First-principles data

When the neutral point defect v_S (site 4 of 4) in Ag2SbAlS4 [P1] (32-atom cell, from the pure elements) is calculated with DFT (LDA) (remark: doubtful: it includes the strain energy of another functional's geometry), the formation energy is 1.81 eV.
We ran vdW-DF-cx on the (010) facet of PtPd5GeSi2 [Amm2] (22.3 Å film) and found that its density of states within about 0.2 eV of the Fermi level is 0.221 states/eV per atom.
When Cs2BrClF12 [R-3] is calculated with DFT (r2SCAN) (remark: doubtful), the mean electron effective mass is 7.22 m_e.
When a sheet of GeTe [R-3m] (3 layers) is calculated with r²SCAN+SOC (remark: doubtful: the gap is so narrow that the bands may be crossed or inverted), the calculated band gap is 0.07 eV. Measurements on bulk GeTe (amorphous) find an optical gap of 0.7 eV (298 K, Tauc extrapolation, optical absorption).
We ran SOGGA11 on the point defect Ni_Mn in AgCu2MnSe4 [I-42m] (1 in 4) and found that its density of states within about 0.4 eV of the Fermi level is 0.704 states/eV per atom, its spin polarisation near the Fermi level is 18.69 %, its net spin moment of the cell is 8.108 μB and its largest spin moment on one atom is 3.403 μB.
When Ag (metallic silver) is calculated with OFR2 (remark: doubtful), the density of states within about 0.4 eV of the Fermi level is 0.292 states/eV per atom.
When BaPdNiZn [R3m] is calculated with DFT (r2SCAN), the volume is 22.3 Å³/atom.
When the point defect P_Bi in Ba2BiSbO6 [R-3] (1 in 4) is calculated with AM05+U, the calculated widest gap near the Fermi level is 1.241 eV and the calculated gap between filled and empty levels is 1.241 eV.
We ran rVV10 on the point defect Bi_Si in andalusite (Al2SiO5) (1 in 4) and found that its calculated widest gap near the Fermi level is 2.900 eV and its calculated gap between filled and empty levels is 0.000 eV. Experimentally, undoped Al2SiO5 (andalusite, Pnnm) has a band gap of 9.2 eV (300 K, normal-incidence specular reflectance).
When Ge substituting for Al in LaAlO3 [Imma] (25% Ge) is calculated with DFT (PBEsol) (remark: doubtful), the net spin moment of the cell is 0.388 μB and the largest spin moment on one atom is 0.055 μB.
When the neutral point defect O_i in Sc2BiO [P4/nmm] (32-atom cell) is calculated with r²SCAN-L, the density of states within about 0.4 eV of the Fermi level is 0.409 states/eV per atom.
We ran r²SCAN+SOC on the point defect Br_S (site 4 of 4) in Pb2SnS2Se [Pm] (1 in 8) and found that its substitution energy is 0.15 eV.